At the r2SCAN level, Cd2SbCl in R3m, No. 160 shows a density of 4.766 g/cm^3, a mean nearest-neighbour (NN) spacing of 2.761 angstrom, an a of 4.719 angstrom, a c of 20.71 angstrom and an average of the 4 shortest interatomic distances from the Sb site of 2.734 angstrom.

According to MACE-MPA-0 (machine-learned potential), Os2Fe4GaSn in Amm2, No. 38 (biaxial ε_∥ = +1.2%, (010) plane) has a mean atomic volume of 14.0 Å³ per atom.

According to r2SCAN, WTi2 in P-1, No. 2 has a density of 9.408 g/cm^3, a mean nearest-neighbour (NN) spacing of 2.682 angstrom, an a of 2.807 angstrom, a lattice parameter b of 5.348 angstrom, a c of 6.940 angstrom and an average of the 8 shortest interatomic distances from the Ti site of 2.801 angstrom.

At the LAK level, NaYIn2I6 in R3 shows a calculated energy gap of 3.05 eV.

According to MACE-MPA-0 (machine-learned potential), Ca3Al3Ge2NbO14 in P321, No. 150 (lattice fixed to that of Ca3Al3Si2NbO14) has a second-order elastic constant C44 of 44.91 GPa, a Poisson's ratio (Hill) of 0.342, a longitudinal wave velocity of the polycrystalline aggregate of 6.544 km/s, a transverse elastic wave velocity in the polycrystal of 3.211 km/s and a Debye temperature Θ_D from the average sound velocity of 464.3 K.

At the r2SCAN level, Pb3Nb2HfO9 in P-3m1, No. 164 shows a density of 9.184 g/cm^3, a mean nearest-neighbour (NN) spacing of 2.188 angstrom, an a of 5.785 angstrom, a c of 7.048 angstrom and an average of the 6 shortest interatomic distances from the Hf site of 2.078 angstrom.

At the PBEsol level, MgVF6 in C2/m, No. 12 (biaxial ε_∥ = -1%, (100) plane) (remark: doubtful: the gap is so narrow that the bands may be crossed or inverted) shows a calculated energy gap of 0.04 eV.

At the MACE-MPA-0 (machine-learned potential) level, ZrTa5C3Ge3 in P3m1, No. 156 shows a mean atomic volume of 17.4 Å³ per atom.

According to TASK, LiNaAl2Se4 in I-42m, No. 121 has a calculated smallest direct gap of 3.981 eV.

In the lab, unstrained TiAl (phase not stated) shows a band gap of 0 eV (metallic, no gap). At the LDA level, gamma TiAl (+3% [110]/[001] shear strain) shows a calculated energy gap of 0.00 eV.

According to AM05, Pb3Ag2Zn2P4 in P-3m1, No. 164 has a calculated energy gap of 0.00 eV.

According to SevenNet-l3i5 (machine-learned potential), RuRhCo2Al4 in I4/mmm, No. 139 (biaxial ε_∥ = +0.75%, (001) plane) has an E(ε) − E(0) of 1.223 meV per atom and a half-trace of the in-plane stress tensor (compression negative) of 2.045 GPa.